According to DFT-PBEsol, cubic GaTi<sub>6</sub>Sb (#200) has a lowest zone-center optical phonon frequency (negative if imaginary) of 114.2 cm-1.